First-principles data

At the HSE06 level, interstitial H next to interstitial H in rhombohedral LaAlO3 (R-3c) (in its lowest form at each charge) (remark: rough, as the host's stress is far from linear; it may have changed its form; not checked against measurements) shows a (+2/0) charge transition level above the VBM at -1% strain under uniaxial stress along [100], most favorable defect orientation of 3.328 eV and a (+2/0) charge transition level above the VBM at +1% strain under uniaxial stress along [100], most favorable defect orientation of 3.360 eV.
According to G0W0@r²SCAN on r²SCAN+rVV10 geometries, ZrO₂ (Pca2₁) ((001) thin film under -1% biaxial strain) (remark: not checked against measurements) has a computed band gap of 5.79 eV.
At the r²SCAN+rVV10 level, Al₀.₆₇Sc₀.₃₃N in the flat-layer P6_3/mmc-type hexagonal structure (planarity imposed), 16.7% of cation sites occupied by Lu (zero external stress, random alloy modelled by one Al₂₄Sc₁₆Lu₈N₄₈ SQS) shows an average Bader charge per Al atom of 2.50 e, an average Bader charge per Sc atom of 1.88 e, an average Bader charge per Lu atom of 1.92 e and an average Bader charge per N atom of -2.20 e.
At the LAK level, LaRe₂Si₂ (lanthanum rhenium silicide) (Imma, #74) (r²SCAN geometry, a < b < c setting) shows a Fermi velocity averaged over the Fermi surface of 4.28 ×10⁵ m/s.
At the RPBE//r²SCAN+rVV10 level, the etch step *IrCl2 + *Cl → IrCl3(g) (the Ir is an adatom, and takes Cl from the terrace) on Ir(111) with 1.0 Cl per nm² on its terrace (1.02 nm² cell) (remark: not checked against measurements; a lower path may exist; other bonds change too; the open-shell product is less sure) shows a max_(i<j) (Ej − Ei) along the reaction path, including desorption of 2.66 eV.
According to PBEsol, wurtzite Al₀.₇₅Sc₀.₂₅N alloyed with Ga at 16.7% of the cation sites ((0001) growth plane, +3% biaxial strain, disorder represented by a single quasi-random Al₂₈Sc₁₂Ga₈N₄₈ supercell) (remark: the same calculation in r2SCAN+rVV10 missed its lab check) has an εxx^∞ (x ⊥ c) of 5.50 and an ε∞,∥ of 5.80.
At the r²SCAN with semicore states level, an O atom (bonded to 2 Ga and 1 Zn at 1.83 to 2.05 Å) in a-InGaZnO₄ (low density, 4.75 g/cc) (sample 6, generated by quenching, no defect introduced) (remark: such values missed their lab check; a learned potential made the glass) shows a ¹⁷O quadrupole coupling C_Q (eQV_zz/h) of 4.96 MHz.
According to LDA, rutile TiO2 with 1 Dy for Ti and 1 interstitial H in 8 formula units (lowest arrangement found, stress-free, space group P1, the ideal rutile cell's axes a ≤ b) (remark: the same calculation in PBEsol on the r2SCAN+rVV10 structure missed its lab check) has an ε∞ along a of 6.40, a b-axis optical permittivity of 6.44 and an ε∞ along c of 7.21.
According to ωB97M-V//ωB97X-D3(BJ), the gas-phase reaction MoO2Br2 + Si(OH)(CH3)(OSiH3)2 → MoO2(OSi(CH3)(OSiH3)2)Br + HBr (second reactant: a molecular model of a silanol beside a methyl; surface modeled: a low-k organosilicate) (remark: not checked against measurements) has an activation enthalpy at 298 K relative to the separated reactants on the singlet surface of 23.5 kJ/mol.
At the r2SCAN level, monoclinic (P21/c) Hf0.5Zr0.5O2 with Y on 6.25% of the cation sites and compensating vacancies on 1.56% of the O sites (clamped to the polar phase's (001) plane at -3% biaxial strain, in its own lowest orientation, one quasi-random Hf15Zr15Y2O63 cell) (remark: not checked against measurements) shows a pseudocubic short-axis length of 4.915 Å, an intermediate axis length of the pseudocubic unit cell of 5.120 Å and a maximum pseudocubic lattice parameter of 5.464 Å.
At the PBE0-D3(BJ)/SMD//B3LYP-D4 level, the aqueous cleavage of the In-O bond of In(OH)2(H2O)-OGa(OH)2(H2O) (a cluster model of an oxide of In, Ga, Zn or Sn, such as IGZO or ITO) by oxalic acid (with 3 extra explicit water molecules and 1 M etchant, route where the new group first attaches to the metal) (remark: this method missed its lab check; includes the metal's uptake of water; the metal may hold too few waters; forms with a further bridge, which can be much lower, were left out) shows a ΔG of the reactant complex vs. separated reactants (25 °C) of -24.6 kJ/mol, a Gibbs free energy of the first transition state (In-O bond formation) relative to the separated reactants at 25 °C of -0.3 kJ/mol, a free energy of intermediate 1 (bond not yet cleaved, new ligand other than water bound to the metal) at 25 °C with respect to the separated reactants of -53.3 kJ/mol, a G(INT2) − G(separated reactants) at 25 °C (bond intact, new non-aqua ligand on the metal) of -105.3 kJ/mol, a G(TS3, In-O breaking) − ΣG(isolated reactants) at 25 °C of -41.8 kJ/mol and a ΔG of the product complex vs. separated reactants (25 °C) of -76.9 kJ/mol.
At the LAK + Boltzmann transport with a constant relaxation time level, Y3WB7 (Cmcm) (r2SCAN structure, axes a < c < b) (remark: the same calculation in r2SCAN missed its lab check on Hall coefficients for a constant mean free path) shows a 295 K ordinary Hall coeff. (low field, B along a, − for electrons, + for holes) of -44.9 ×10⁻¹⁰ m³/C, a weak-field ordinary Hall coefficient at 295 K with the magnetic field along the b axis of -79.7 ×10⁻¹⁰ m³/C, an initial slope dρ_H/dB of the ordinary Hall resistivity at 295 K for B ∥ c (negative if electron-like) of -5.35 ×10⁻¹⁰ m³/C and a low-field ordinary Hall constant at 295 K, averaged over field directions (positive if hole-like) of -43.3 ×10⁻¹⁰ m³/C.
At the optB88-vdW//rev-vdW-DF2 level, an adlayer of Cp on Al-terminated γ-TiAl(110) (surface cell area 1.83 nm²) (remark: not checked against measurements) shows an integral formation energy per adsorbate at 0.5 nm⁻², CH₄(g)/H₂(g) references of 5.22 eV, an integral formation energy per adsorbate at 1.1 nm⁻², CH₄(g)/H₂(g) references of 5.21 eV, an integral formation energy per adsorbate at 1.6 nm⁻², CH₄(g)/H₂(g) references of 5.20 eV, an integral formation energy per adsorbate at 2.2 nm⁻², CH₄(g)/H₂(g) references of 5.19 eV, an integral formation energy per adsorbate at 2.7 nm⁻², CH₄(g)/H₂(g) references of 5.33 eV and an integral formation energy per adsorbate at 3.3 nm⁻², CH₄(g)/H₂(g) references of 5.41 eV.
According to r²SCAN ΔSCF on r²SCAN+rVV10 geometries, an O atom (in OH; bonded to H, and to Si of the surface; donating an H bond to O) of reacted H2O2 (split into 2 × OH (on Si)) on clean NiSi(010) (Pnma setting, b the shortest axis) (coverage = 0.89/nm2) (remark: its lab check passed, but had no case like this; the thin slab distorts; the surface is metastable, as it has a lower form; other products may be lower) has an O 1s binding energy (referenced to the Fermi level, calibrated to one measured line) of 531.17 eV.
According to rev-vdW-DF2 with HSE06 band edges, interstitial As (Asᵢ) in C-type dysprosium oxide (using elemental reference phases for the atomic chemical potentials) (remark: a lower state may be missing; the guest's 4f shell is frozen; not checked against measurements) has a defect formation energy at mid-gap of 3.87 eV and a stable charge state q at midgap EF of 1 e.
At the HSE06 level, a complex of N substituting for O and a Zn self-interstitial (N(O)–Znᵢ) in wurtzite zinc oxide (P6₃mc, #186) (charge +2, spin 1/2, about C1 symmetry, nucleus: Zn with 3 O at 1.91 to 2.00 Å and 1 N at 2.20 Å, 2.2 Å from the atom with the most spin) (remark: the isotropic part lacks core polarization) shows a ⁶⁷Zn Fermi contact parameter a of -21.1 MHz and a ⁶⁷Zn anisotropic hyperfine constant b (A∥ = a + 2b) of 4.68 MHz.
At the CCSD(T)//ωB97X-D3(BJ) level, the IrI⁺ + I + 2e⁻ channel in electron ionization of gaseous IrI₂ (remark: not checked against measurements; includes a large, rough spin-orbit shift) shows a reaction threshold energy from thermochemistry at 0 K of 11.25 eV.
At the r²SCAN+rVV10 level, ZrO₂ (polar orthorhombic, Pca2_1) with Si on 6.25% of cation sites, dopants filling adjacent cation planes in turn, the planes perpendicular to the orthorhombic c axis of the polar phase (supercell of Zr₃₀Si₂O₆₄, σij = 0 for all components) shows an average Bader charge per Si atom of 3.30 e, an average Bader charge per Zr atom of 2.69 e and an average Bader charge per O atom of -1.36 e.
According to r²SCAN+rVV10, wurtzite ZnO alloyed with Ca at 25% of the cation sites ((0001)-oriented film at +1% biaxial strain, single Zn₃₆Ca₁₂O₄₈ special quasirandom structure, monodomain) (remark: not checked against measurements) has a C11 of 172 GPa, a C12 of 115 GPa, a C13 of 99 GPa, a C33 of 132 GPa and a C44 of 38 GPa.
At the r²SCAN+rVV10 level, polar orthorhombic (Pca21) ZrO2 with Sc on 6.25% of the cation sites and Nb on 6.25% of the cation sites (stress-free, one quasi-random Zr28Sc2Nb2O64 cell, uniform polarization reversal with oxygen crossing the cation planes, through Pbcm) (remark: this method missed its lab check; real films switch at far lower fields) shows an intrinsic switching field from the maximum slope of the energy path, forward of 13.5 MV/cm and an Ec (intrinsic, max. path slope, backward) of 13.4 MV/cm.
According to r2SCAN, an H at an O vacancy site in amorphous In Zn oxide with In and Zn in the atomic ratio 1:3 (site average) (remark: a learned potential made the glass; not checked against measurements) has a ΔE_fill per H from H₂ gas, empty vacancy q = 0, filled vacancy q = +1, EF at CBM (negative = energetically favourable) of -0.85 eV and a ΔE_fill per H from H₂ gas, empty vacancy q = +2, filled vacancy q = +1, EF at CBM (negative = energetically favourable) of -0.14 eV.
According to r2SCAN, a threefold-coordinated Si atom with one dangling bond and three N neighbours, near the interface between Si₃N₄ and the polar faces of Al₀.₂₅Ga₀.₇₅N (5.1 Å into the amorphous Si3N4 from interface 2, the N face, (000-1), of Al0.25Ga0.75N against Si3N4, total charge 0, reaction: Si• + HF → Si-F + H) (remark: one path at one site in one model; the start was held apart, and is no minimum; the path dips below its start; not checked against measurements) has an initial-state energy relative to the isolated neutral dangling bond and gas-phase HF of -0.25 eV.
At the PBE0-D3(BJ)//ωB97X-D3(BJ) level, gaseous WF2Cl2 (name: dichlorodifluorotungsten) shows an electronic energy of the singlet state with respect to the triplet state of 0.23 eV.
At the rev-vdW-DF2//r²SCAN+rVV10 level, dicarbonyl(cyclopentadienyl)cobalt adsorbed on a-Al₂O₃ slab with 7.2 surface OH per nm² (1.11 nm² supercell) (remark: not checked against measurements; includes a surface proton's move; one patch of a glass that a learned potential made; the slab has a lower form) shows an adsorption energy of the intact molecule, negative when bound of -0.77 eV.
According to LDA on r²SCAN+rVV10 geometries, a shorted MIM capacitor with a wurtzite Al₀.₆₇Sc₀.₃₃N(0001) dielectric and Al(111) electrodes (8 cation planes thick, ordered alloy with zigzag chains of the rarer cation, fcc Al strained to fit the film, abrupt single-domain model, with 1/3 N added for each outermost cation at its top interface) (remark: not checked against measurements; an electrode reconstructed) has an average electron barrier of the two contacts, poled up minus poled down of -0.10 eV and an energy difference between the two polarisation directions (upward minus downward) of 0.08 J m-2.
According to ωB97X-D3(BJ), gaseous AlMe2I⁺ (doublet, cation of: iododimethylaluminium) has a Hirshfeld charge on Al of 0.66 e, a net Hirshfeld charge of each methyl (CH3) ligand of -0.06 e, a Hirshfeld charge on I of 0.45 e, a Hirshfeld spin population ρ_spin(Al) of 0.02, a Hirshfeld spin population on each methyl ligand of 0.03 and a Hirshfeld spin population ρ_spin(I) of 0.93.
At the BEEF-vdW on rescaled rev-vdW-DF2 geometries level, Sb-substituted CoSi₂(111) (Si-terminated, one Si → Sb, site depth 4.5 Å) (remark: the same calculation in rev-vdW-DF2 missed its lab check on pure metals; the thin clean slab is slightly more stable with its upper planes slid) shows an E_subst for Sb replacing Si, with μ(Sb) = E(SbH₃, gas) − (3/2)E(H₂, gas) and μ(Si) = E(solid Si) per atom of 0.40 eV and a segregation energy relative to the equivalent site 6.1 Å below the surface (negative if this site is favored) of 0.01 eV.
According to HSE06, interstitial Zn diffusion in cubic boron nitride (path: the lowest for long-range travel, charge +2) (remark: a rival form or path lies close; not checked against measurements) has a ΔVm (> 0 if the migration barrier rises under compression) of 1.5 Å^3, a strain derivative of the migration barrier for biaxial strain in the (001) plane (tensile positive), minimum over orientations of -88 meV/%, a biaxial strain sensitivity of the activation energy for migration, (001) plane, tension positive, signed maximum over orientations of -45 meV/%, a minimum strain derivative of the migration barrier over orientations, uniaxial stress along [110] (tensile strain positive) of -171 meV/% and a maximum strain derivative of the migration barrier over orientations, uniaxial stress along [110] (tensile strain positive) of 82 meV/%.
At the r2SCAN level, interstitial H (Hᵢ) in disilicon dinitride oxide (Cmc2₁, #36) (charge -1, C1 symmetry, local vibrational mode: the highest of 2, mainly a stretch of Si-H) shows a deuterium isotopic shift Δν in the harmonic approximation (D substituted for the defect H) of -562.0 1/cm, a harmonic H/D frequency ratio with the defect's H replaced by D of 1.394 and a change in harmonic wavenumber when one silicon-28 atom 1.52 Å from the defect's hydrogen is replaced by silicon-30 of -1.3 1/cm.
According to B2GP-PLYP-D3(BJ)//ωB97X-D3(BJ), electron-impact cracking of Ca(OH)₂ gas to Ca(OH)⁺ + OH + 2e⁻ (remark: not checked against measurements) has a reaction threshold energy from thermochemistry at 0 K of 10.10 eV.
At the r²SCAN with HSE06 band edges level, Te substituting for As (Te(As)) in CuAu-ordered Ga₀.₅Al₀.₅As (P4̄m2, #115) (atomically ordered alloy, each species in equilibrium with its pure elemental phase) (remark: not checked against measurements) shows a defect formation energy at mid-gap of 0.50 eV and a stable charge state q at midgap EF of 1 e.
At the r²SCAN-D4//ωB97X-D3(BJ) level, dissociative electron attachment to gas-phase NFCl₂ giving NFCl⁻ (a weakly bound complex of fragments) + Cl (remark: not checked against measurements; a ground state's spin is unsure) shows a reaction threshold energy from thermochemistry at 0 K of -0.26 eV.